Simulation summary

Q: What does PBEsol+DMFT give for molybdenum iron boride in P4/mbm?
A: The largest lasting moment of a d shell in the paramagnet is 1.513 μB and the largest instantaneous moment of a d shell is 2.152 μB.

Task: estimate the PBEsol+DMFT result for Rh substituting for Si in Si2CN4 in Aea2 (12.5% Rh).
Answer: largest lasting moment of a d shell in the paramagnet 0.471 μB and largest instantaneous moment of a d shell 1.310 μB

Task: estimate the PBEsol+DMFT result for AgSnCrSe3 in Cmcm.
Answer: largest lasting moment of a d shell in the paramagnet 3.241 μB and largest instantaneous moment of a d shell 3.462 μB

Task: estimate the PBEsol+DMFT result for the (110) surface of TiAgZnIn in P4mm (4.2 Å film).
Answer: largest lasting moment of a d shell in the paramagnet 0.744 μB, largest instantaneous moment of a d shell 1.834 μB and mass enhancement of the quasiparticles 1.675

Task: estimate the PBEsol+DMFT result for a neutral fluorine vacancy defect (site 2 of 3) in CrGe2F6 in P-1 (36-atom cell).
Answer: largest lasting moment of a d shell in the paramagnet 3.935 μB and largest instantaneous moment of a d shell 3.960 μB

Q: What does PBEsol+DMFT give for chlorine substituting for phosphorus in Ti5SbP2 in I4/mcm (25% Cl)?
A: The largest lasting moment of a d shell in the paramagnet is 0.130 μB and the largest instantaneous moment of a d shell is 1.673 μB.

Q: What does PBEsol+DMFT give for the (100) surface plane of Fe3Ni7 in C2/m (12.4 Å film)?
A: The largest lasting moment of a d shell in the paramagnet is 2.824 μB and the largest instantaneous moment of a d shell is 2.940 μB.

Task: estimate the PBEsol+DMFT result for an atomically thin sheet of palladium tetrafluoride in Cmce (3 layers).
Answer: largest lasting moment of a d shell in the paramagnet 0.054 μB and largest instantaneous moment of a d shell 1.031 μB

Task: estimate the PBEsol+DMFT result for CaCuCl4 in I4/mcm.
Answer: largest lasting moment of a d shell in the paramagnet 0.124 μB, largest instantaneous moment of a d shell 0.481 μB and mass enhancement of the quasiparticles 1.136

Q: What does PBEsol+DMFT give for niobium substituting for tin in chalcopyrite zinc tin antimonide (1 in 8)?
A: The largest lasting moment of a d shell in the paramagnet is 1.112 μB and the largest instantaneous moment of a d shell is 1.988 μB.

Task: estimate the PBEsol+DMFT result for Ba2LaRhO6 in Fm-3m.
Answer: largest lasting moment of a d shell in the paramagnet 1.427 μB and largest instantaneous moment of a d shell 1.912 μB

Task: estimate the PBEsol+DMFT result for gold substituting for platinum in MnPt2Sn4 in R-3m (1 in 8).
Answer: largest lasting moment of a d shell in the paramagnet 3.605 μB and largest instantaneous moment of a d shell 3.730 μB

Q: What does PBEsol+DMFT give for Al substituting for Ga in HfCoNiGa in F-43m (1 in 8)?
A: The largest lasting moment of a d shell in the paramagnet is 0.504 μB and the largest instantaneous moment of a d shell is 1.464 μB.

Q: What does PBEsol+DMFT give for aluminum substituting for manganese in HMnOCl in Cmc21 (1 in 8)?
A: The largest lasting moment of a d shell in the paramagnet is 4.869 μB and the largest instantaneous moment of a d shell is 4.882 μB.

Q: What does PBEsol+DMFT give for a sheet of PdP2S6 in C2 (1 layer)?
A: The largest lasting moment of a d shell in the paramagnet is 0.029 μB and the largest instantaneous moment of a d shell is 0.993 μB.

Task: estimate the PBEsol+DMFT result for the (010) surface plane of copper germanate in P21/c (10.1 Å film).
Answer: largest lasting moment of a d shell in the paramagnet 0.878 μB and largest instantaneous moment of a d shell 0.951 μB

Q: What does PBEsol+DMFT give for the (11-20) surface of BaMnWO6 in P312 (7.6 Å film)?
A: The largest lasting moment of a d shell in the paramagnet is 2.941 μB and the largest instantaneous moment of a d shell is 3.128 μB.

Task: estimate the PBEsol+DMFT result for Ir2CoPt in P4mm.
Answer: largest lasting moment of a d shell in the paramagnet 0.695 μB, largest instantaneous moment of a d shell 1.620 μB and mass enhancement of the quasiparticles 1.606

Q: What does PBEsol+DMFT give for ruthenium substituting for cobalt (8-fold site) in MnCo4Ga3 in R-3m (1 in 16)?
A: The largest lasting moment of a d shell in the paramagnet is 3.346 μB and the largest instantaneous moment of a d shell is 3.544 μB.

Task: estimate the PBEsol+DMFT result for zirconium substituting for cobalt in Heusler MnCo2Si (1 in 16).
Answer: largest lasting moment of a d shell in the paramagnet 3.306 μB and largest instantaneous moment of a d shell 3.506 μB

Task: estimate the PBEsol+DMFT result for neutral lead on the nickel site in Na2NiPbO4 in P2/m (32-atom cell).
Answer: largest lasting moment of a d shell in the paramagnet 1.885 μB and largest instantaneous moment of a d shell 1.919 μB

Task: estimate the PBEsol+DMFT result for nickel substituting for silicon in magnesium orthosilicate in Cmc21 (1 in 6).
Answer: largest lasting moment of a d shell in the paramagnet 0.022 μB and largest instantaneous moment of a d shell 1.163 μB

Task: estimate the PBEsol+DMFT result for Mn3Ge in Pm-3n.
Answer: largest lasting moment of a d shell in the paramagnet 1.053 μB, largest instantaneous moment of a d shell 2.224 μB and mass enhancement of the quasiparticles 2.314

Q: What does PBEsol+DMFT give for a slab cut parallel to the (100) plane of manganese aluminum (about 8 Å thick (on the ordered crystal's own axes), with Sn for the outermost Al)?
A: The largest lasting moment of a d shell in the paramagnet is 2.820 μB and the largest instantaneous moment of a d shell is 3.144 μB.

Q: What does PBEsol+DMFT give for Ta4Rh in I4/m?
A: The largest lasting moment of a d shell in the paramagnet is 0.030 μB, the largest instantaneous moment of a d shell is 1.272 μB and the mass enhancement of the quasiparticles is 1.018.

Q: What does PBEsol+DMFT give for MoS2Cl3 in P21/c?
A: The largest lasting moment of a d shell in the paramagnet is 0.040 μB and the largest instantaneous moment of a d shell is 1.689 μB.

Q: What does PBEsol+DMFT give for CoCrFeO4 in Imma (remark: not the ground state)?
A: The largest lasting moment of a d shell in the paramagnet is 4.748 μB and the largest instantaneous moment of a d shell is 4.773 μB.

Task: estimate the PBEsol+DMFT result for SrMn2F6 in P-31m.
Answer: largest lasting moment of a d shell in the paramagnet 4.917 μB and largest instantaneous moment of a d shell 4.925 μB

Task: estimate the PBEsol+DMFT result for a neutral sulfur vacancy defect (4-fold site) in CoVS3 in P21/m (30-atom cell).
Answer: largest lasting moment of a d shell in the paramagnet 0.657 μB and largest instantaneous moment of a d shell 1.932 μB

Q: What does PBEsol+DMFT give for V substituting for Ta in TaSnS4 in P21/m (1 in 4)?
A: The largest lasting moment of a d shell in the paramagnet is 2.235 μB and the largest instantaneous moment of a d shell is 2.624 μB.

Q: What does PBEsol+DMFT give for niobium substituting for tin in α-tin monosulfide in Pnma (1 in 16)?
A: The largest lasting moment of a d shell in the paramagnet is 2.611 μB and the largest instantaneous moment of a d shell is 2.854 μB.

Q: What does PBEsol+DMFT give for ScAgCr2O8 in I-4m2?
A: The largest lasting moment of a d shell in the paramagnet is 0.000 μB and the largest instantaneous moment of a d shell is 1.702 μB.